Ir(111), with a quarter layer of O in fcc hollows (2×2), C atom (in C4H10Al; bonded to 3 H and C; one of 2 alike) of reacted AlEt3 (split into C4H10Al (on Ir and O) and C2H5 (on O)), coverage 0.98 per nm² | r2SCAN ΔSCF on r2SCAN+rVV10 geometries (remark: not checked against measurements; other products may be lower) | core-level C 1s binding-energy shift (relative to C bonded to 3 H and C in gaseous AlEt3, after adding the adsorbate-free surface's work function): -0.70 eV | initial-state part of the C 1s shift (relative to C bonded to 3 H and C in gaseous AlEt3, after adding the adsorbate-free surface's work function): 1.04 eV | final-state (screening) part of the C 1s shift (relative to C bonded to 3 H and C in gaseous AlEt3, after adding the adsorbate-free surface's work function): -1.74 eV
bare non-crystalline InGaZnO4, C atom (bonded to 2 H and C, and to Ga of the surface) of intact adsorbed C2H4, adsorbate coverage of 0.86 per nm² | r2SCAN ΔSCF on r2SCAN+rVV10 geometries (remark: not checked against measurements; one small patch, and a learned potential made the glass; a bond of the surface opens) | C 1s binding energy shift relative to C bonded to 2 H and C in gas-phase C2H4: -1.33 eV | initial-state C 1s binding energy shift with respect to C bound to 2 H and another C in gaseous C2H4: 0.54 eV | C 1s BE shift due to final-state effects (ref. C bound to 2 H and C in C2H4 vapour): -1.87 eV